Calculated properties

Compound, System, Functional, Total magnesium spin population [electrons], Total oxygen spin population [electrons], Total osmium spin population [electrons]
B1 MgO, "Os replacing Mg, charge: +3 e, spin state: S = 3/2, approximate point group: m-3m (Oh)", PBEsol on HSE06 geometries, 0.07, 1.08, 1.86